First-principles data

With GGA-PBEsol, we obtain for a sheet of Cd3Pb2SiCl18 a formation energy per atom of -0.9 eV atom⁻¹.